| formula | symmetry | theory | E_f [eV atom⁻¹] |
|---|---|---|---|
| lanthanum rhodium arsenide LaRh₂As₂ | #139 | DFT-r2SCAN | -1.0 |
| AlTe | P63/mmc | rev-vdW-DF2 | -0.4 |
| Ta3Co2Si3 | Cmcm | DFT-PBE | -0.7 |
| CeNi2Sb2 | P4/nmm | DFT-r2SCAN | -0.7 |
| CaS₂O₃·6H₂O | #2 | r2SCAN+rVV10 | -1.3 |
| Li3NdC | P4mm | r2SCAN+rVV10 | -0.1 |
| scandium aluminum nitride ScAlN₂ | #166 | r2SCANh | -1.8 |
| intermetallic NaHgTlBi | #47 | DFT-r2SCAN | -0.1 |
| intermetallic MnHgSn | #129 | DFT-r2SCAN | 0.0 |
| strontium tin hydride Sr₃SnH₂ | #63 | DFT-r2SCAN | -0.7 |
| Zr3O4TeS | P4/nmm | r2SCAN+rVV10 | -3.0 |
| thallium dysprosium selenide TlDySe₂ | #166 | r2SCAN+rVV10 | -1.6 |